First-principles data

Q: What does PW91 give for Ge3SiO8 (P2/m, #10) ((010)-plane biaxial strain: +2.4%)?
A: The mean electron mass is 0.27 electron masses.

Task: estimate the DFT (PBE) result for Sr2CP2Cl2 (C2/m) (-3% biaxial strain in the (001) plane).
Answer: mean electron mass 2.35 electron masses

Q: What does PBE+D3(BJ) give for Sn5MgO6 (P4mm) (-0.8% biaxial strain in the (001) plane)?
A: The mean electron mass is 0.35 electron masses.

Task: estimate the vdW-DF-cx result for MgGeO2 (C2/m, #12).
Answer: mean electron mass 0.76 electron masses